First-principles data

At the ωB97M-V//ωB97X-D3(BJ) level, the gas-phase dissociation Si(nBu)F3⁺ → Si(nBu)F2 + F⁺ (remark: not checked against measurements) shows a 0 K dissociation energy of 14.24 eV.

According to HSE06 + Boltzmann transport with a constant mean free path, Ga7Pt3 (Im-3m) (structure optimized with r2SCAN) (remark: not checked against measurements) has a transverse orbital magnetoresistance ratio averaged over three axes for field times mean free path of 100 T nm of 3.8 %, a transverse orbital magnetoresistance ratio averaged over three axes for field times mean free path of 1000 T nm of 64 %, an orbital Δρ/ρ (B ∥ I, three-axis average, Bℓ = 100 T nm) of 2.3 % and an orbital Δρ/ρ (B ∥ I, three-axis average, Bℓ = 1000 T nm) of 35 %.

At the one-shot HSE06 on r²SCAN+rVV10 orbitals and geometries level, a freestanding (101)-oriented rutile SnO2 (P42/mnm) film 7 cation layers thick (clean slab) (remark: not checked against measurements; a one-shot gap may be too wide; the k-mesh can miss a band edge) shows a bulk-referenced electron affinity (average of the two surfaces) of 5.80 eV.

According to HSE06, NiNbB2 (Pnma) (after r2SCAN structural relaxation, unit cell with b < a < c) has a product of bulk resistivity and electron mean free path for current along a, with constant mean free path of 16.0 ×10⁻¹⁶ Ω m², a product of bulk resistivity and electron mean free path for current along b, with constant mean free path of 21.3 ×10⁻¹⁶ Ω m², a c-axis ρ₀λ figure of merit in the constant-mean-free-path approximation of 52.4 ×10⁻¹⁶ Ω m² and a ratio λ/⟨σ⟩ of mean free path to direction-averaged conductivity (constant λ) of 23.3 ×10⁻¹⁶ Ω m².